Computed values

Compound; Space group; Case; Theory; Remark; Electron effective mass [m_e]; experimental value
TiSi2O6; C222, orthorhombic; -; DFT (r2SCAN); doubtful; 3.67; -
alpha-GaPO4; -; [11-20] axis strained uniaxially by -1.5%; DFT (PBE); -; 0.52; -
CdSnBr4; C2/m, monoclinic; -; DFT-LDA; -; 0.40; -
27R-SiC; -; (0001) in-plane biaxial strain of +3%, no out-of-plane cell relaxation; LAK; -; 0.40; unstrained SiC (α, P63mc): electron mass 0.6 m_e (averaged effective mass)
Sb2WO6; Aea2; -; DFT (r2SCAN); doubtful; 1.37; -
Ba2ZrSnO6; P4/mmm; +1.2% biaxial strain in the (001) plane; mBJ; -; 0.34; -
PbSnO2; P4mm, tetragonal; [001] axis strained uniaxially by -1%; GLLB-SC; -; 0.29; -
CsFeMo2O8; P-3m1, trigonal; -; SCAN; doubtful; 1.38; -
wurtzite SnC; -; (0001) in-plane biaxial strain of +1.5%, no out-of-plane cell relaxation; PW91; -; 0.06; -
geikielite (MgTiO3); -; -; RPBE; doubtful; 3.65; -
Na2CuF4; P21/c; +1.5% biaxial strain in the (100) plane; DFT (PBEsol); doubtful; 4.38; -
In5Cl9; R-3c, rhombohedral; -; vdW-DF2; -; 0.59; -